transition-state theory on r2SCAN+rVV10 run on amorphous SiO2 with 4.1 OH/nm², triethylaluminium adsorbed on a full inhibitor layer of (dimethylamino)trimethylsilane (bound by SiMe3(NMe2) + H* → SiC3H9* + C2H7N; 2.8 per nm²), 1.45 nm² supercell (remark: not checked against measurements; one patch of a glass that a learned potential made; the slab has a lower form; with estimated vibrations) finished: activation energy for molecular desorption from the Arrhenius equation at 250 °C = 0.59 eV, log10 A (s⁻¹), molecular desorption, 250 °C = 17.5, log10 of the first-order rate constant for molecular desorption in s⁻¹ at 150 °C = 10.5, log10 of the first-order rate constant for molecular desorption in s⁻¹ at 250 °C = 11.9, log10 of the first-order rate constant for molecular desorption in s⁻¹ at 350 °C = 12.8
transition-state theory on rev-vdW-DF2//r2SCAN+rVV10 run on bare Ru(0001), (2,4-dimethylpentadienyl)(ethylcyclopentadienyl)ruthenium adsorbed on a full inhibitor layer of trimethoxy(propyl)silane (bound by Si(nPr)(OMe)3 → SiC6H15O3* + ½ H2; 1.9 per nm²), less one molecule per cell,, 1.57 nm² cell (remark: not checked against measurements; with estimated vibrations) finished: activation energy for molecular desorption from the Arrhenius equation at 250 °C = 1.06 eV, log10 of the first-order rate constant for molecular desorption in s⁻¹ at 150 °C = 5.3, log10 of the first-order rate constant for molecular desorption in s⁻¹ at 250 °C = 7.7, log10 of the first-order rate constant for molecular desorption in s⁻¹ at 350 °C = 9.4